trigonal Ge3SeTe2 (space group P3m1)
functional: HSE
formation energy from the elements: -0.09 eV per atom

Cs2SiP2 (space group Ibam)
functional: vdW-DF-C09
remark: doubtful: it includes the strain energy of another functional's geometry
formation energy from the elements: -0.62 eV per atom

tetragonal Pb3SeSnTe3 (space group P4/mmm)
functional: GAM
formation energy from the elements: -0.30 eV per atom

tetragonal In2PdRhTi2Zn2 (space group P-4m2)
functional: HSE
formation energy from the elements: -0.47 eV per atom

orthorhombic CN3VW3 (space group Amm2)
functional: HSE
formation energy from the elements: -0.42 eV per atom

rhombohedral ordered Mg0.4Zn0.6S0.2Te0.8 (space group R3m)
functional: r²SCAN+D3(BJ)-ATM
remark: doubtful: it includes the strain energy of another functional's geometry
formation energy from the elements: -0.84 eV per atom

monoclinic Br3ClPt (space group Cc)
functional: GGA-PBEsol
remark: doubtful: it includes the strain energy of another functional's geometry
formation energy from the elements: -0.49 eV per atom

tetragonal BiCl2Sr2 (space group I4/mmm)
functional: HSE
formation energy from the elements: -1.78 eV per atom

tetragonal PtTa2 (space group I4/mcm)
functional: HSE
remark: doubtful: it includes the strain energy of another functional's geometry
formation energy from the elements: -0.55 eV per atom

tetragonal B4NP2Sb (space group P-4m2)
functional: r²SCAN
formation energy from the elements: 0.06 eV per atom

monoclinic ordered Y2As0.5Sb0.5Bi (space group P2/m)
functional: DFT-LDA
formation energy from the elements: -1.24 eV per atom

orthorhombic Mo2Si6Ti (space group C222)
functional: r²SCAN
formation energy from the elements: -0.47 eV per atom

Cr6MnCoSn4 (space group I4mm)
functional: PET-OMat-S (machine-learned potential)
formation energy from the elements: 0.30 eV per atom

tetragonal stannic oxide (space group I4/m)
functional: GGA-PBEsol
formation energy from the elements: -1.66 eV per atom
expt.: SnO2 (tetragonal, P42/mnm): formation enthalpy = -580.7 kJ/mol (298 K)

orthorhombic Cu2Si (space group Immm)
functional: r²SCAN+D3(BJ)
formation energy from the elements: 0.01 eV per atom

orthorhombic C4Ru2TiW (space group Pmm2)
functional: SCAN+rVV10
remark: doubtful: it includes the strain energy of another functional's geometry
formation energy from the elements: 0.06 eV per atom

tetragonal Fe2NiRu5 (space group I4/mmm)
functional: PET-OMat-S (machine-learned potential)
formation energy from the elements: 0.16 eV per atom

cubic ClHgIn (space group F-43m)
functional: DFT-LDA
formation energy from the elements: -0.47 eV per atom

tetragonal ordered InAs0.6Sb0.4 (space group I-4m2)
functional: GGA-PBEsol
formation energy from the elements: -0.13 eV per atom

tetragonal CSi5Ti8 (space group I-4)
functional: HSE
formation energy from the elements: -0.65 eV per atom

tetragonal ordered Mg0.5Zn0.5GeAs2 (space group I-4)
functional: LAK
formation energy from the elements: -0.29 eV per atom

VNi5 (space group F-43m)
functional: SevenNet-0 (machine-learned potential)
formation energy from the elements: 0.01 eV per atom

tetragonal AgBr2Cl4Fr2Y (space group I4/mmm)
functional: GGA-PBEsol
formation energy from the elements: -1.82 eV per atom

monoclinic Cl6LaRb3 (space group C2/m)
functional: r²SCAN
formation energy from the elements: -2.45 eV per atom